Calculated properties

compound; space group; case; theory; remark; energy of formation [eV]
SnGeSi; P3m1; neutral Sn-on-Si antisite (next to 4 Sn), 24-atom cell, from the pure elements; LDA; doubtful: it includes the strain energy of another functional's geometry; 0.08
rhombohedral ScBi₂FeO₆; No. 146; neutral O monovacancy (site 1 of 2), 30-atom cell, from the pure elements; r²SCAN; "not the ground state; doubtful: it includes the strain energy of another functional's geometry"; 4.63
hexagonal ordered Ta₀.₅Nb₀.₅SeTe; No. 187; neutral Te monovacancy, 24-atom cell, from the pure elements; PBE+D3(BJ); -; 2.17
EuRu4P12; Im-3; neutral Ru-on-P antisite, 34-atom cell, from the pure elements; LDA; -; 3.31
cubic CuGaAl₄O₈; No. 216; neutral Li in an interstitial position, 28-atom cell, from the pure elements; PBE; doubtful: it includes the strain energy of another functional's geometry; 1.76
tetragonal FeCoPtNi; No. 123; neutral Ni antisite on the Pt site, 32-atom cell, from the pure elements; optB86b-vdW; doubtful: it includes the strain energy of another functional's geometry; 0.29
monoclinic Cu₃Se₂; No. 8; neutral Se monovacancy, 30-atom cell, Cu-rich; r²SCAN; doubtful: it includes the strain energy of another functional's geometry; 1.67
orthorhombic SnPtS₃Se; No. 46; neutral native Sn interstitial, 24-atom cell, from the pure elements; PBE; doubtful: it includes the strain energy of another functional's geometry; 0.58
Mg2GeHfO6; R3; neutral Mg vacancy (site 2 of 2), 40-atom cell, from the pure elements; LDA; doubtful: it includes the strain energy of another functional's geometry; 9.46
MnAl2O4 spinel; Fd-3m; neutral Mn vacancy, 56-atom cell, from the pure elements; PW91; doubtful: it includes the strain energy of another functional's geometry; 3.90
GeSi3O8; C2; neutral Ge-on-Si antisite (site 1 of 2), 24-atom cell, from the pure elements; PBEsol; -; 3.64
SC16 GaAs; -; neutral Ga monovacancy, 32-atom cell, Ga-rich; PET-MAD-S 1.6 (machine-learned potential); -; 2.34
tetragonal CrN; No. 139; neutral Cr monovacancy, 32-atom cell, Cr-rich; PBEsol; -; 1.43
SrRuBi2; C2/m; neutral Ru vacancy, 32-atom cell, from the pure elements; PET-MAD-S 1.6 (machine-learned potential); -; -0.45
monoclinic ordered PbZr₀.₅Ti₀.₅O₃; No. 6; neutral native Ti interstitial, 30-atom cell, from the pure elements; PBEsol; -; 1.58
orthorhombic ordered Sn₀.₂₅Si₀.₇₅O₂; No. 65; neutral native O interstitial, 24-atom cell, from the pure elements; r²SCAN; -; 2.92
tetragonal TiN; No. 139; neutral N monovacancy, under +3% of biaxial strain in the (001) plane, 32-atom cell, Ti-rich; LDA; doubtful: it includes the strain energy of another functional's geometry; -0.99
orthorhombic MoReS₂Te₂; No. 44; neutral S antisite on the Mo site, 24-atom cell, from the pure elements; PET-OMAD-S (machine-learned potential); -; 3.16
Hf5ZrC6; C2/m; neutral C vacancy (next to 4 Hf and 2 Zr), 24-atom cell, from the pure elements; PET-OMAD-S (machine-learned potential); -; 1.49
trigonal BaMg₂Bi₂; No. 164; neutral F in an interstitial position, under +1.5% of biaxial strain in the (0001) plane, 30-atom cell, from the pure elements; PBE; doubtful; -3.82
monoclinic CdSnO₃; No. 12; neutral Sn antisite on the Cd site, 30-atom cell, from the pure elements; MACE-MPA-0 (machine-learned potential); -; -0.31
hexagonal VSeS; No. 187; neutral S monovacancy (site 1 of 2), 36-atom cell, from the pure elements; r2SCAN+rVV10; doubtful: it includes the strain energy of another functional's geometry; 2.15
monoclinic YSc₂N₃; No. 12; neutral N monovacancy (site 3 of 4), 24-atom cell, from the pure elements; PBE; -; 3.31
triclinic BiSb₃Te₆; No. 1; neutral Sb monovacancy (site 3 of 3), 30-atom cell, from the pure elements; LDA; doubtful: it includes the strain energy of another functional's geometry; 1.80